Computed values

GLLB-SC run on 2H-WSSe finished: directionally averaged hole effective mass (harmonic mean) = 0.729 m_e